Computed values

DFT (PBE) gives In$_{2}$GaAsSb$_{2}$ (0 1 0) (#44) (20.2 Å thick) a surface energy per unit area of 0.38 J/m2.
DFT (PBE) gives the (11-20) surface of PbSnSe2 (R-3m) (4.3 Å film) (remark: doubtful: it includes the strain energy of another functional's geometry) a surface energy per unit area of 0.15 J/m2.
DFT (PBEsol) gives Al$_{2}$B$_{3}$P$_{5}$ (0 1 0) (#8) (5.1 Å thick) a surface energy per unit area of 1.16 J/m2.
DFT (PBE) predicts that hexagonal CrSi$_{2}$ (0001) (8.5 Å thick) (remark: doubtful) has a surface energy per unit area of 1.88 J/m2.